Computed values

| compound | symmetry | system | functional | remark | result |
|---|---|---|---|---|---|
| La$_{4}$NiPt$_{3}$Sn$_{2}$ | Cm, monoclinic | - | MACE-MPA-0 (machine-learned potential) | - | formation energy -0.96 eV/atom |
| Mg$_{2}$Ir$_{3}$Sb(10$\bar{1}$0) slab | P$\bar{3}$m1, trigonal | t$_{film}$ = 15.3 Å | SevenNet-0 (machine-learned potential) | - | surface energy 1.60 J/m2 |
| Hf$_{4}$AuGeN$_{2}$ | P$\bar{6}$m2, hexagonal | Ga$_{Au}$, sublattice concentration 1/4 | GGA-PBEsol | doubtful | density of states within about 0.4 eV of the Fermi level 0.385 states/eV per atom |
| MgV$_{4}$S$_{8}$ | F$\bar{4}$3m, cubic | P$_{S}$ (4-fold site), sublattice concentration 1/32 | r²SCAN | - | substitution energy 2.34 eV |